Computed values

tetragonal BiOCl (P4/nmm) was studied in HSE06 with spin-orbit coupling, where its relative weight of the Rashba component in the HSE06 conduction-band-edge spin texture equals 0.00 %, its valley splitting energy at the top of the valence band with the HSE06 hybrid functional equals 0.000 meV and its HSE06+SOC band gap indirectness (E_dir − E_g) equals 0.50 eV.

Within HSE06 with spin-orbit coupling, AgGa2AsSe2 (I-4m2) is found to have a relative weight of the Rashba component in the HSE06 conduction-band-edge spin texture of 0.00 %, a HSE06 single-axis weight of the spin polarisation at the bottom of the conduction band of 50 %, an overall weight of one spin axis in the CB-edge spin texture with the HSE06 hybrid functional of 50 %, a valley splitting energy at the top of the valence band with the HSE06 hybrid functional of 0.000 meV and a HSE06+SOC band gap indirectness (E_dir − E_g) of 0.00 eV.

BiInS3 (P2_1/m) was studied in HSE06 with spin-orbit coupling, where its relative weight of the Rashba component in the HSE06 conduction-band-edge spin texture equals 0.00 %, its valley splitting energy at the top of the valence band with the HSE06 hybrid functional equals 0.000 meV and its HSE06+SOC band gap indirectness (E_dir − E_g) equals 0.13 eV.